AuFe4Nb (F-43m) by r²SCAN → largest atomic magnetic moment 2.61 Bohr magnetons, μ0M 1.24 T, abs(P(EF)) 52 %